* B3 aluminum arsenide, oxygen dopant on an arsenic site paired with a silicon dopant on an aluminum site (O_As–Si_Al), charge 0, atom: Si with 3 As at 2.44 Å, part of the defect: HSE06 ΔSCF on r²SCAN geometries (remark: such values missed their lab check; one k-point can split like atoms by about 0.3 eV; the frozen core may make Si's shifts 10 to 20% too large) core-level Si 2p binding-energy shift (relative to Si on Al's site at charge +1) -1.64 eV
* H-covered NbN(100) at a coverage of 5.2 H atoms/nm², starting from the clean surface, 0.78 nm² cell: r²SCAN+rVV10 (remark: a rebuilt layer, which a real surface needn't reach) mean Bader charge before the modification (surface Nb bonded to 1 H of the added atoms) 1.71 e, mean Bader charge after the modification (surface Nb bonded to 1 H of the added atoms) 1.56 e, mean length of the intact back bonds to N before the modification (surface Nb bonded to 1 H of the added atoms) 2.205 Å, mean length of the intact back bonds to N after the modification (surface Nb bonded to 1 H of the added atoms) 2.197 Å
* anatase (titanium dioxide), copper dopant on a titanium site (Cu_Ti), net spin 2 μB at charge -1 and 1 μB at charge -2: DD-r²SCAN (remark: the carrier changes its orbital on the way; such barriers missed their lab check, and real ones can be far lower) Marcus capture barrier (electron capture at charge -1) 0.24 eV
* amorphous In-Ga-Zn oxide (In:Ga:Zn = 2:1:3), O atom (of a hydroxyl; neighbours Ga at 2.00 Å (which has 5 O), Zn at 2.04 Å (4 O), In at 2.35 Å (6 O); H at 0.974 Å; 0.97 Å from the defect) at interstitial H (charge +1; as a hydroxyl; nearest metals Ga at 2.4 Å, In at 2.5 Å, Zn at 2.6 Å, Zn at 2.7 Å and In at 3.2 Å): LAK on r²SCAN geometries (remark: such values missed their lab check; a learned potential made the glass; includes a lasting rearrangement of the glass) quadrupole coupling C_Q of ¹⁷O -5.85 MHz, field-gradient asymmetry η 0.24
* Al (Fm-3m), cleavage through a sheet of Te on Al sites in the (111) plane, 3.63 Te per nm² or 1 per 4 primitive cells of the plane, neutral cell, cut between atomic planes 2.30 Å apart, with Te in the crystal before cleaving: r2SCAN (remark: the guests' form in the crystal is probably only metastable; estimated from the stress that remains) expansion normal to the sheet 0.37 Å
* amorphous InGaZnO4 with a low mass density of 5.53 g cm⁻³, metal with a share of the trapped electrons at an O vacancy holding one H (charge -1; with two electrons trapped on metals): r2SCAN (remark: such values missed their lab check, which had only other elements; a learned potential made the glass; some sites may ionize in a larger cell; some sites aren't minima in HSE06; some sites include a lasting rearrangement of the glass; most sites are probably less stable than at charge +1) size of the quadrupole coupling C_Q of ¹¹⁵In (mean over the 3 sites where it's bonded to 4 O and 1 H) 265 MHz
* single Cl atom inserted into amorphous W2N, mean over cells, without zero-point energy: RPBE on rescaled r²SCAN geometries (remark: not checked against measurements; the glass itself settled at a site, which makes this unsure; a cell of the glass isn't fully settled; the settled glass's own saddles weren't calculated, which makes the barrier unsure; a most stable site has a host atom moved to another place, and a lower one may have been missed; an unconverged hop may be higher; the glass itself settled at a saddle, which makes this unsure; leaves out a cell with no converged saddle; for H in metallic glasses such barriers are mostly above the measured ones; a learned potential made the glass) activation energy of diffusion 3.64 eV
* gas-phase reaction In(CH3)2F + HF → In(CH3)F2 + CH4: ωB97X-D3(BJ) reaction entropy at 298 K and 1 bar -5.7 J/(mol K), zero-point contribution to the reaction enthalpy 4.8 kJ/mol
* Zr-substituted Ta(110) (one host atom replaced in the top layer): RPBE on rescaled rev-vdW-DF2 geometries (remark: the same calculation in rev-vdW-DF2 missed its lab check on pure metals) substitution energy (Zr taken from solid Zr, Ta returned to solid Ta) -0.38 eV, segregation energy (from the like site 4.6 Å deep, negative if this site is favored) -0.89 eV
* ordered Hf0.5Zr0.5O2 (Pc), tantalum dopant on a hafnium site paired with interstitial hydrogen (Ta_Hf–H_i), polar orthorhombic phase, Hf and Zr in alternate (001) planes, charge -1, spin 1/2, about C1 symmetry, nucleus: O with 1 Ta at 2.05 Å, 2 Zr at 2.05 to 2.13 Å and 1 H at 2.28 Å, 2.05 Å from the atom with the most spin: DD-PBE0 on HSE06 geometries isotropic ¹⁷O hyperfine coupling a -1.74 MHz, axial ¹⁷O hyperfine coupling b (A∥ = a + 2b) -5.58 MHz, quadrupole coupling eQVzz/h of ¹⁷O 2.56 MHz, net spin on the atom (in its Voronoi cell) 0.052 electrons
* wurtzite AlN (P63mc), C on N's site next to Zr on Al's site, charge +1, spin 1/2, about C3v symmetry, nucleus: Al with 4 N at 1.89 to 1.90 Å, 2.87 Å from the atom with the most spin: HSE06 quadrupole coupling eQVzz/h of ²⁷Al 1.75 MHz, field-gradient asymmetry η 0.00, net spin on the atom (in its Voronoi cell) -0.001 electrons, net s spin on the atom (in its PAW sphere) 0.001 electrons, net p spin on the atom (in its PAW sphere) -0.002 electrons
* a-GaZnO (Ga:Zn = 5:1), O atom (neighbours Ga at 1.81 Å (which has 4 O), Ga at 1.89 Å (5 O), Ga at 1.96 Å (5 O); 2.74 Å from the defect) at an O vacancy holding one H (charge +1; as H on metal; the missing O was bonded to 3 Ga; nearest metals Ga at 1.9 Å, Ga at 2.0 Å, Ga at 2.1 Å, Ga at 3.0 Å and Ga at 3.5 Å): HSE06 ΔSCF on r²SCAN geometries (remark: not checked against measurements; a learned potential made the glass; without the cell's charged background, about 0.2 eV higher per unit of positive charge) core-level O 1s binding-energy shift (relative to its element's mean in the defect-free film) -0.28 eV
* rearranged form of fluorinated α-Al2O3(1-102), with terminal F and bridging F, after adsorbing 4.9 HF per nm², reaction HF(g) → HF(surface, split or whole), 1.22 nm² cell: r²SCAN+rVV10 (remark: not checked against measurements; a rebuilt layer, which a real surface needn't reach) mean reaction energy (from zero up to this coverage) -1.49 eV, mean reaction energy (from 3.3 per nm² up to this coverage) -1.19 eV
* Mn diffusion along the Σ19 (331)[1-10] symmetric tilt grain boundary in fcc Cu: PBEsol (remark: the same calculation in r2SCAN missed its lab check) migration barrier of the pair of substitutional Mn and a vacancy on Cu sites (along [1-10]) 0.71 eV, migration barrier of the pair of substitutional Mn and a vacancy on Cu sites (along [11-6]) 0.95 eV, migration barrier of the Mn interstitial or interstitialcy (along [1-10]) 0.75 eV, migration barrier of the Mn interstitial or interstitialcy (along [11-6]) 1.00 eV
* amorphous SiO2 with 4.1 OH/nm², band of the rock of CH2 bonded to two C (mixed with the skeletal bend at CH2 bonded to two C; the lower in wavenumber of 2 such; one mode per cell) at the reacting site after the step O-H* + SiMe3(NC4H8) → O-SiMe2(NC4H8)* + CH4, 1.5 nm² cell: r²SCAN+rVV10 (remark: one small patch, and a learned potential made the glass; the product may have lower forms) share of the named motion in the band 53 %
* a-GaZnO (Ga:Zn = 1:2), Zn atom (bonded to 4 O at 1.92 to 1.96 Å), defect-free, quenched sample 3: HSE06 on r²SCAN geometries (remark: such values missed their lab check; a learned potential made the glass) quadrupole coupling C_Q of ⁶⁷Zn 20.8 MHz
* amorphous In-Ga-Zn oxide (In:Ga:Zn = 3:2:1), O vacancy with one H 3.4 Å away (charge 0; as H on metal; the missing O was bonded to 1 Ga and 3 Zn; the metals nearest to the vacant site are Zn at 1.7 Å, Ga at 1.8 Å, Zn at 2.0 Å, In at 3.2 Å and Ga at 3.5 Å): HSE06 (remark: not checked against measurements; a learned potential made the glass) energy relative to the mean of the two neighbouring charge states (positive if this form is never stable) 1.57 eV
* wz-AlN:Mg,Ti with 16.7% Mg and 16.7% Ti as percentages of all cation sites, (0001) film at -3% biaxial strain, one quasi-random Al32Mg8Ti8N48 cell, uniform polarization reversal through the layered hexagonal structure: LDA (remark: the same calculation in r2SCAN+rVV10 missed its lab check; real films switch at far lower fields) intrinsic coercive field from the path's steepest slope (forward) 39.3 MV/cm, intrinsic coercive field from the path's steepest slope (backward) 37.8 MV/cm
* AlN in the flat-layer P6_3/mmc-type hexagonal structure (planarity imposed), with Zn on 16.7% and Zr on 16.7% of cation sites, clamped to the wurtzite phase's (0001) plane at -1% biaxial strain, one quasi-random Al32Zn8Zr8N48 cell: r2SCAN (remark: not checked against measurements) lattice constant a 3.193 Å, lattice constant c 4.740 Å
* TiCl4* on Al3Ti(110) (Al-terminated) with 17.1 H per nm² pre-adsorbed, 1.4 nm² cell: rev-vdW-DF2 (remark: an adsorbed state may be short-lived; the search may have missed a lower arrangement of the layer) net Bader charge on the adsorbate -0.83 e, work function change on adsorption 0.70 eV, highest harmonic wavenumber of the adsorbate 439 cm-1
* amorphous In-Zn oxide (In:Zn = 5:1), In atom (neighbours O at 2.02, 2.08, 2.13, 2.14 and 2.27 Å; nearest metal Zn at 3.02 Å; 1.92 Å from the defect) at an O vacancy (charge +2; the missing O was bonded to 3 In; nearest metals In at 1.9 Å, In at 2.1 Å, In at 3.0 Å, In at 3.6 Å and In at 3.7 Å): LAK on r²SCAN geometries (remark: such values missed their lab check, which had only other elements; a learned potential made the glass; includes a lasting rearrangement of the glass) quadrupole coupling C_Q of ¹¹⁵In -197 MHz, field-gradient asymmetry η 0.53
* oxidative addition IrH(CO)3(g) + CH3OH(g) → IrH2(CH3O)(CO)3(g): transition-state theory with Eckart tunneling on ωB97M-V//ωB97X-D3(BJ) (remark: this method missed its lab check on rates; may be far slower at low pressure) log10 of the rate constant in cm³ molecule⁻¹ s⁻¹ (100 °C, high-pressure limit) -31.8, log10 of the rate constant in cm³ molecule⁻¹ s⁻¹ (200 °C, high-pressure limit) -28.3, log10 of the rate constant in cm³ molecule⁻¹ s⁻¹ (300 °C, high-pressure limit) -25.9, log10 of the rate constant in cm³ molecule⁻¹ s⁻¹ (400 °C, high-pressure limit) -24.2
* amorphous In-Ga-Zn-O (In:Ga:Zn = 2:1:2), O atom (bonded to 1 In, 1 Ga and 2 Zn; 2.54 Å from the defect) at an O vacancy holding one H (charge -1; as H on metal; the missing O was bonded to 1 In, 1 Ga and 1 Zn; nearest metals Ga at 1.5 Å, Zn at 1.9 Å, In at 2.0 Å, Zn at 3.4 Å and Zn at 3.7 Å): HSE06 on r²SCAN geometries (remark: such values missed their lab check; a learned potential made the glass; it may ionize in a larger cell; metals trap two of the electrons, and in HSE06 such forms are almost never as stable as charge +1) quadrupole coupling C_Q of ¹⁷O 3.35 MHz
* H interstitial defect near the Si3N4–GaN(1-100) interface, 1.3 Å into the amorphous Si3N4 from interface 2, bonded to 1 N at charge +1, bonded to 1 Si at charge -1: HISS (remark: one site in one model; one charge is only metastable; the H stays a proton, with its electrons on the stack's own atoms; its depth differs with its charge; the same calculation in HSE06 missed its lab check) transition level above valence band of GaN (+1/0) 5.68 eV